Pbca HfO2 with 6.25% Sr on the cation sublattice, charge-compensating vacancies on 3.12% of O sites and plane-by-plane dopant filling of adjacent cation planes perpendicular to the polar phase's c axis, fully relaxed Hf30Sr2O62 supercell | r2SCAN+rVV10 | Bader charge of Sr (average) 1.59 e | Bader charge of Hf (average) 2.72 e | Bader charge of O (average) -1.37 e